With HSE06, we obtain for ordered BeZn0.5Cd2.5S4 [C2] a V/N of 21.4 Å3/atom.
Calculations on NaLiZnTe2 [P3m1] with PBEsol yield a Debye temperature (elastic) of 200.5 K.
With PBEsol, we obtain for a sheet of AmOBr (remark: doubtful) a density of states within about 0.2 eV of the Fermi energy of 1.667 states/eV per atom and an electron spin polarization in an energy window around EF of 100 %.
With HSE06, we obtain for NbAgCu4 [F-43m] a ν (Hill average) of 0.301, a polycrystalline longitudinal sound velocity of 5.093 km s⁻¹, a transverse wave speed cT in a polycrystalline solid of 2.718 km s⁻¹ and a Debye temperature (elastic) of 379.0 K.
Calculations on Sr4Sn3O10 [I4/mmm] (+1.6% biaxial strain in the (100) plane) with r2SCAN50 yield a theoretical band gap Eg of 6.73 eV.
Calculations on RaBi2O6 [P-31m] (constrained to the RaSb2O6 lattice) with HSE06 yield an average electron effective mass of 0.40 m_e.
Calculations on CaMg2NiSe4 [Fmmm] with HSE06 yield a theoretical density of 4.566 g/cm³, a mean nearest-neighbour (NN) spacing of 2.630 Å, a lattice parameter along the a axis of 7.894 Å, a unit cell dimension b of 7.891 Å, a unit-cell parameter c of 10.82 Å and a mean Ni-site bond distance (CN = 6) of 2.686 Å.
Calculations on Nb7Ru [I4/mmm] with HSE06 yield an elastic stiffness constant C33 of 308.2 GPa, an elastic stiffness constant C44 of 46.15 GPa, a ν (Hill average) of 0.364, a polycrystalline longitudinal sound velocity of 5.578 km s⁻¹, a transverse wave speed cT in a polycrystalline solid of 2.578 km s⁻¹ and a Debye temperature (elastic) of 335.6 K.